With DFT-r2SCAN, we obtain for oxygen vacancy in amorphous In–Ga–Zn–O (In:Ga:Zn = 2:1:2) (161-atom model no. 1) (remark: a learned potential made the glass; not checked against measurements; the RPA puts such levels lower in energy) a defect level +2/0 below EC (positive = below the CBM), with each charge state at its minimum-energy site of -0.82 eV. Calculations on a single Os adatom on Pt(100) with transition-state theory on PBEsol with r2SCAN+rVV10's prefactor (remark: the same calculation in r2SCAN+rVV10 missed its lab check on barriers; the adatom is metastable, as it's lower once it enters or rearranges the surface; the prefactor is assumed, and may be tenfold off; only a scale, as the barrier is under 3 kT) yield an exchange rate per path with a surface atom at 25 °C of 1.9e+11 s⁻¹, an exchange rate per path with a surface atom at 100 °C of 3.3e+11 s⁻¹, an exchange rate per path with a surface atom at 250 °C of 6e+11 s⁻¹ and an exchange rate per path with a surface atom at 400 °C of 8.3e+11 s⁻¹. With PBEsol ΔSCF on r2SCAN+rVV10 geometries, we obtain for a C atom (in C5HF6O2; bonded to H and 2 C) of reacted hexafluoroacetylacetone (enol) (split into C5HF6O2 (on Zn) and H (on O)) on clean (10-10) surface of wurtzite ZnO (areal coverage of 0.75 per square nanometer) (remark: not checked against measurements; other products may be lower) a C 1s binding energy shift vs. C bound to H and 2 C in gaseous hexafluoroacetylacetone of -1.94 eV. Calculations on the Rh(111) surface carrying 8.0 adsorbed bromine atoms per nm², with no termination before adsorption (surface unit cell of 0.75 nm²) with rev-vdW-DF2//r2SCAN+rVV10 (remark: r2SCAN+rVV10 missed its lab check on level shifts; r2SCAN+rVV10's magnetism here may be an artefact) yield a work function Φ of 5.29 eV and a modification-induced work function change, ΔΦ of -0.16 eV. Calculations on a 5-atom Al cluster on TiN(111) terminated by a complete F layer at the positions of the next N layer (most stable structure located, not reacted with the substrate) with RPBE (remark: the same calculation in r2SCAN+rVV10 missed its lab check; a larger cell may hold a lower, longer shape; rests on an intact structure that is metastable against reacting with the surface; an idealized termination) yield a ΔE per atom relative to bulk metal of 1.48 eV, an energy released per atom on forming the adsorbed cluster from free gas-phase atoms (positive if exothermic) of 1.68 eV and an E_3 + E_2 − EN (adsorbed clusters, N the total number of atoms) of 2.62 eV. Calculations on an O atom (bonded to 1 In and 2 Ga; 2.97 Å from the defect) at interstitial H (charge -1; as H on metal; nearest metals In at 1.9 Å, In at 1.9 Å, Ga at 3.2 Å, Ga at 3.3 Å and Ga at 3.3 Å) in amorphous multicomponent oxide with In, Ga and Zn cations in a mole ratio of 3:1:1 with DFT-r2SCAN (remark: such values missed their lab check; a learned potential made the glass; usually not the lowest form at this charge) yield a ¹⁷O quadrupolar coupling constant C_Q of 4.39 MHz and a quadrupolar asymmetry parameter ηQ of 0.75. With r2SCAN+rVV10//rev-vdW-DF2, we obtain for H* elimination from adsorbed Ni(iPr-amd)2 to give Ni(CH3CH(CH3)NC(CH3)NC(CH3)CH3)(iPr-amd)* on Al/Ni-terminated NiAl(110) precovered with 1.8 CH3CH(CH2)CH3/nm² (1.64 nm² cell, iPr-amd: N,N'-diisopropylacetamidinate) (remark: the same calculation in rev-vdW-DF2 missed its lab check on clean surfaces' barriers; any barrier to entering the layer is left out) a TS energy vs. gas-phase reactant of -0.52 eV. With DD-PBE0 on HSE06 geometries, we obtain for a Ca–Al defect pair (Ca_Ga–Al_Ga) in gallium nitride (charge +1, spin 1, about C1 symmetry, nucleus: Ga with 4 N at 1.91 to 1.98 Å, 4.07 Å from the atom with the most spin) a ⁶⁹Ga quadrupolar coupling constant CQ of 23.3 MHz and a N↑ − N↓ in the atom's Voronoi cell of -0.004 electrons. Calculations on a P–Mg defect pair (P_In–Mg_In) in indium phosphide (charge 0, spin 1/2, about C1 symmetry, nucleus: In with 4 P at 2.55 to 2.60 Å, 6.38 Å from the atom with the most spin) with DD-PBE0 on HSE06 geometries yield a N↑ − N↓ in the atom's Voronoi cell of 0.011 electrons. Calculations on the etch step (*O)3SiF + H2O(g) → (*O)2SiF(OH) + *OH (H2O breaking the Si-O back bond; once the site has reacted with 1 HF) on bare α-quartz SiO2(0001), closed by siloxane bridges (1.44 nm² cell) with RPBE//r2SCAN+rVV10 (remark: r2SCAN+rVV10 missed its lab check on barriers) yield a ΔE‡ relative to the adsorbed reactants of 1.34 eV, a barrier height relative to the separated reactants of 1.38 eV, an activation energy of the reverse reaction of 0.96 eV and an effective barrier (largest energy rise from an earlier to a later state along the pathway) of 1.38 eV. With binary-encounter-Bethe (BEB) theory on G0W0 levels//ωB97X-D3(BJ), we obtain for gaseous SnCl2(PMe3) (name: dichloro(trimethylphosphine)tin) (remark: not checked against measurements) an energy of the electron-impact ionisation cross-section maximum of 64 eV. With DD-PBE0 on HSE06 geometries, we obtain for a vacancy–Mg defect pair (V_B–Mg_B) in c-boron nitride (charge -1, spin 1/2, about C1 symmetry, nucleus: N with 4 B at 1.55 to 1.58 Å, 2.42 Å from the atom with the most spin) (remark: the ground state is unsure) a ¹⁴N isotropic hyperfine coupling constant of 6.62 MHz, a dipolar hyperfine coupling T of ¹⁴N (A∥ = A_iso + 2T) of 2.41 MHz, a ¹⁴N nuclear quadrupole coupling constant of 0.17 MHz and a N↑ − N↓ in the atom's Voronoi cell of 0.037 electrons. Calculations on the ligand transfer F* + BCl3 → Cl* + BFCl2, which hands Cl to a top Zr atom (originally bonded to 5 F and 3 O; already with 1 Cl in place of as many F) on fluorinated monoclinic ZrO2(-111) surface at a F coverage of 18.0 nm⁻² (surface unit cell of 1.33 nm²) with RPBE//r2SCAN+rVV10 (remark: not checked against measurements; a surface atom is also pulled from its site; the starting surface has a lower form; the surface is metastable, as it has a lower form) yield an energy of reaction from the isolated reactants to the adsorbed products, without desorption of -0.19 eV. Calculations on gaseous Sn(NMe2)3 (name: tris(dimethylamido)tin) with G0W0@ωB97X-D3(BJ)//ωB97X-D3(BJ) (remark: not checked against measurements) yield an EB of occupied level 1 (numbered from the HOMO, degenerate levels grouped) of 7.0 eV, an EB of occupied level 2 (numbered from the HOMO, degenerate levels grouped) of 7.8 eV, an EB of occupied level 3 (numbered from the HOMO, degenerate levels grouped) of 8.3 eV, an EB of occupied level 4 (numbered from the HOMO, degenerate levels grouped) of 8.7 eV, an EB of occupied level 5 (numbered from the HOMO, degenerate levels grouped) of 9.5 eV and an EB of occupied level 6 (numbered from the HOMO, degenerate levels grouped) of 11.0 eV. With DD-PBE0 on HSE06 geometries, we obtain for a F–B defect pair (F_i–B_C) in 4H-silicon carbide [P6_3mc, no. 186] (polytype 4H, quasicubic (k) C lattice site, defect charge -1, total spin 1/2, point group ≈ Cs) (remark: this charge is never the stable one) a net spin magnetization summed over all B sites of 0.40 electrons, a net spin magnetization summed over all C sites of 0.23 electrons, a net spin magnetization summed over all F sites of 0.10 electrons and a net spin magnetization summed over all Si sites of 0.26 electrons. Calculations on subsurface interstitial F under the Ni/Si-terminated NiSi(010) surface (axes b < a < c, 1.7 F atoms/nm², most stable site up to 2.15 Å deep) with rev-vdW-DF2 (remark: metastable, as a structure with a displaced host atom lies lower) yield a F height above the topmost atoms of the clean surface of -2.14 Å, a shortest F–Si distance of 1.73 Å, a shortest F–Ni distance of 2.11 Å and a Bader net atomic charge Q(F) of -0.89 e. With HISS, we obtain for a Zn-on-Ga substitution in beta-gallium oxide [C2/m, no. 12] (4-fold O-coordinated Ga site, mean distance 1.84 Å, total magnetic moment 2 μB for q = +1 and 1 μB for q = 0, metastable configuration for q = 0) (remark: such values missed their lab check) an E_rel (q = +1, from the q = 0 geometry) of 1.28 eV, a mean number of phonons emitted (Huang–Rhys factor) on relaxing in charge state +1 from the charge 0 geometry of 34, an effective mode energy in charge state +1, one-dimensional +1/0 configuration coordinate of 32 meV, an E_rel (q = 0, from the q = +1 geometry) of 1.50 eV, a mean number of phonons emitted (Huang–Rhys factor) on relaxing in charge state 0 from the charge +1 geometry of 35 and an effective mode energy in charge state 0, one-dimensional +1/0 configuration coordinate of 38 meV. With DFT-PBEsol, we obtain for P42/nmc tetragonal ZrO2 containing 12.5% lanthanum and 6.25% molybdenum on the metal sites (stress-free, Zr26La4Mo2O64 SQS supercell, one configuration) (remark: the same calculation in r2SCAN+rVV10 missed its lab check; the tetragonal cell is distorted, and is tetragonal only on average) a total energy relative to the ferroelectric orthorhombic phase (Pca21) of -34.4 meV per formula unit. Calculations on a Zn atom (bonded to 4 O; 2.95 Å from the defect) at an O vacancy with one H 3.7 Å away (charge -1; as H on metal; the missing O was bonded to 4 Zn; the metals nearest to the vacant site are Zn at 1.3 Å, Zn at 1.7 Å, Zn at 1.7 Å, Zn at 2.8 Å and In at 3.3 Å) in amorphous In-Zn mixed oxide with a molar In-to-Zn ratio of 1:3 with HSE06 on r2SCAN geometries (remark: such values missed their lab check; a learned potential made the glass; it may ionize in a larger cell; metals trap two of the electrons, and in HSE06 such forms are almost never as stable as charge +1; includes a lasting rearrangement of the glass; the sign means little, as η is near 1) yield a QCC C_Q for Zn-67 of -10.6 MHz. Calculations on the gas-phase ligand exchange AlH(C2H5)2 + AlH3 → AlH2(C2H5) + AlH2(C2H5) with ωB97X-D3(BJ) yield a length of the reacting Al–C bond in the first reactant of 1.96 Å, a Mayer bond order of the reacting Al-C bond in the first reactant of 1.03, a Hirshfeld charge of Al in the first reactant of 0.54 e, an Al–H interatomic distance for the bond undergoing reaction in the second reactant of 1.59 Å, a MBO of the reacting Al–H bond in reactant 2 of 0.95 and a Hirshfeld charge of the aluminum atom in the second reactant of 0.49 e. With DFT-HSE06, we obtain for an N vacancy with added Cl near the interface of Si3N4 on the polar faces of Al0.25Ga0.75N (amorphous Si3N4 on Al0.25Ga0.75N(0001) (metal polarity), interface 1, 1.2 Å into the Si3N4) (remark: one site in one model; a metastable level; this method missed its lab check) a thermodynamic charge transition level ε(+2/+1) referenced to the Al0.25Ga0.75N valence band maximum of 3.47 eV. Calculations on Mg in place of one Si atom 1.9 Å below the Co/Si-terminated CoSi2(110) surface with r2SCAN+rVV10 on rescaled rev-vdW-DF2 geometries (remark: the same calculation in rev-vdW-DF2 missed its lab check on pure metals) yield a Mg_Si defect formation energy with chemical potentials from solid Mg and solid Si of 1.56 eV and an energy of segregation from the corresponding site 3.8 Å deep to this site (negative if favorable) of 0.10 eV. With optB88-vdW//rev-vdW-DF2, we obtain for CH3CH2CH2_ads → CH3CHCH2_ads + H_ads on aluminum-terminated Ni2Al3(10-11) (remark: not checked against measurements) a reaction energy relative to isolated adsorbed species, without coadsorbate interactions of -0.25 eV. Calculations on thermal ALD of CuAl on Al/Cu-terminated η2-CuAl(001) (axes b < c < a) from [CuCl]3, then AlH(CH3)2 (doses: 10 Pa for 2 s then 100 Pa for 10 s, with 5 s purges) with a mean-field microkinetic model on optB88-vdW//rev-vdW-DF2 (worse than guessing on published processes) (remark: this model missed its lab check; growth may be false or begin too cold, as the functionals may put it too far downhill; growth from the precursor alone may be false; saturation is unsure, as dense layers rebuild the surface; unlimited, CVD-like growth from an endless supply of gas; the amount may depend on the film's assumed reach) yield a net growth per cycle of aluminum at a deposition temperature of 100 °C of 54 atoms/nm² and a net growth per cycle of copper at a deposition temperature of 100 °C of 54 atoms/nm².